First-principles data

LaRh2B2C (space group I4/mmm) by HSE -> theoretical bandgap 0.00 eV